Computed values

formula, symmetry, functional, formation energy per atom [eV/atom]
Cs4Ag2PAs, Amm2, r²SCAN, -0.45